First-principles data

[r2SCAN+D3(BJ)] TiCu2Te3 (#11), 2D sheet, 2-layer: density of states within about 0.2 eV of the Fermi level = 0.191 states/eV per atom
[vdW-DF-cx] VCsSe2 (#15), (1 0 0) surface, 10.5 Å thick layer: density of states within about 0.2 eV of the Fermi level = 0.682 states/eV per atom, spin polarisation near the Fermi level = 47.05 %, largest spin moment on one atom = 2.173 μB
[r2SCAN] CuPt2Co (#160): density of states within about 0.2 eV of the Fermi level = 0.636 states/eV per atom, mean Fermi velocity = 5.051 10⁵ m/s, spin polarisation near the Fermi level = -39.19 %, largest spin moment on one atom = 2.141 μB
[PBEsol] Pd2Pt4Mg2B (#139): density of states within about 0.2 eV of the Fermi level = 0.509 states/eV per atom, shear modulus (Hill average) = 64.52 GPa, Young's modulus (Hill average) = 174.0 GPa, elastic constant C11 = 321.9 GPa, elastic constant C12 = 135.9 GPa, elastic constant C13 = 141.4 GPa
[r2SCAN+D4] InAg5Sr (#119): density of states within about 0.2 eV of the Fermi level = 0.353 states/eV per atom
[HSE06] Sn4Ni3Pt2 (#156), (11-20) surface, 6.2 Å thick layer: density of states within about 0.2 eV of the Fermi level = 0.349 states/eV per atom
[PBEsol] MnFe2PdNi2, (110) film, about 7 Å thick (on the ordered crystal's own axes): density of states within about 0.2 eV of the Fermi level = 0.929 states/eV per atom, spin polarisation near the Fermi level = -58.00 %, largest spin moment on one atom = 3.875 μB
[r2SCAN+SOC] W6Ta (#139), (1 0 1) surface, 9.4 Å thick layer: density of states within about 0.2 eV of the Fermi level = 0.744 states/eV per atom
[PBEsol] Ni5Pt4 (#12): density of states within about 0.2 eV of the Fermi level = 1.527 states/eV per atom, spin polarisation near the Fermi level = -52.44 %, shear modulus (Hill average) = 91.02 GPa, Young's modulus (Hill average) = 243.2 GPa, largest spin moment on one atom = 0.767 μB, Poisson's ratio (Hill average) = 0.336
[HSE12] Al3Co2Ru (#123), (1 1 0) surface, 4.1 Å thick layer (remark: doubtful: the cells may be in different spin or electronic states, so their differences needn't come from the stated change): density of states within about 0.2 eV of the Fermi level = 0.235 states/eV per atom
[PBEsol] TaZrC (#12), (1 1 0) surface, 12.1 Å thick layer: density of states within about 0.2 eV of the Fermi level = 0.734 states/eV per atom
[PBEsol] AuNiPd2 (#166), (11-20) surface, 4.1 Å thick layer: density of states within about 0.2 eV of the Fermi level = 1.381 states/eV per atom, spin polarisation near the Fermi level = -68.24 %, largest spin moment on one atom = 0.968 μB
[r2SCAN] NiSrSi2, (11-20) thin film, film thickness ~10 Å, plane indexed on the ordered lattice, Ir replacing the outermost Ni atoms: density of states within about 0.2 eV of the Fermi level = 0.418 states/eV per atom
[HSE06] Ta3C2 (#166), (11-20) surface, 6.2 Å thick layer: density of states within about 0.2 eV of the Fermi level = 0.530 states/eV per atom
[HSE12s] PdPtMg3, (001) thin film, film thickness ca. 9 Å, Miller indices {110} in the underlying tetragonal lattice, Ag substitution at the outermost Mg positions: density of states within about 0.2 eV of the Fermi level = 0.260 states/eV per atom
[PBEsol] PbCuY (#186), (10-10) surface, 11.8 Å thick layer: density of states within about 0.2 eV of the Fermi level = 0.503 states/eV per atom
[LDA] ScBa2O4 (#139), (0 0 1) surface, 13.2 Å thick layer: density of states within about 0.2 eV of the Fermi level = 1.237 states/eV per atom
[HSE06] NiNbSi (#129), (1 0 0) surface, 5.3 Å thick layer: density of states within about 0.2 eV of the Fermi level = 0.491 states/eV per atom
[r2SCAN+SOC] PtCuSb (#216): density of states within about 0.2 eV of the Fermi level = 0.449 states/eV per atom, mean Fermi velocity = 8.897 10⁵ m/s
[HSE06] MoV10 (#12), (1 0 0) surface, 5.3 Å thick layer: density of states within about 0.2 eV of the Fermi level = 0.784 states/eV per atom
[r2SCAN+SOC] GeSi3C3Sn (#38), (0 1 0) surface, 13.8 Å thick layer (remark: doubtful): density of states within about 0.2 eV of the Fermi level = 0.269 states/eV per atom
[r2SCAN] Cu2LuSi2 (#139): density of states within about 0.2 eV of the Fermi level = 0.192 states/eV per atom
[PBEsol] Sn2Al3RhLa3 (#189), (10-10) surface, 19.3 Å thick layer: density of states within about 0.2 eV of the Fermi level = 0.540 states/eV per atom
[HSE06] Y2La3Mg (#123): density of states within about 0.2 eV of the Fermi level = 1.062 states/eV per atom